vertical ZrS2/WSeS heterostructure of monolayers
functional: r2SCAN+rVV10 with HSE06 band edges
electron barrier from the lower sheet into the upper: -0.984 eV

a-ZrO2 with a Ta metal gate
functional: r2SCAN
remark: a learned potential made the glass; this method failed a lab check: effective work function on HfO₂
effective work function: 3.96 eV

Mg2ZnSeS2 (space group Cmc21)
functional: r2SCAN
calculated band gap: 3.38 eV

Ca2HfGeO6 (space group P21/c), temperature: 300, carriers: electrons, doping: 19
functional: r2SCAN
longitudinal modulus, as AMSET was given it: 331 GPa